First-principles data

1. Ba3Si6N2O12 in P-3, uniaxially strained by -2% along [1-100]: r2SCAN (remark: doubtful) direction-averaged hole mass mh (harmonic mean) 1.935 m_0
2. Zr3Si5C8 in P-4: LDA (remark: doubtful: the gap is so narrow that the bands may be inverted) direction-averaged hole mass mh (harmonic mean) 0.673 m_0